Formula; Case; Method; Remark; Hf 4f7/2 core ionization energy (relative to the vacuum level of the surface with no adsorbate, calibrated using one experimental peak) [eV]
clean (-111)-oriented monoclinic HfO₂ surface; "surface Hf atom (bonded to 6 O, and to C of the adsorbate; 1.3 Å below the adsorbate-free surface's top heavy atom) beside intact adsorbed hexafluorobutadiene, surface coverage 0.76 nm⁻²"; r²SCAN ΔSCF on r²SCAN+rVV10 geometries; "its lab check passed, but had no case like this; its calibration, in a metal, may not carry over; at best metastable, as a reacted form is lower; less sure for a transition metal in a compound"; 21.24
amorphous SiO₂ with 4.1 F atoms/nm²; Hf atom (bonded to 4 N, and to O of the surface) of intact adsorbed Hf(NEtMe)4, surface coverage 0.69 nm⁻²; HSE06 ΔSCF on r²SCAN+rVV10 geometries; "its lab check passed, but had no case like this; one small patch, and a learned potential made the glass; the surface is metastable, as it has a lower form; its calibration, in a metal, may not carry over; less sure for a transition metal in a compound"; 21.25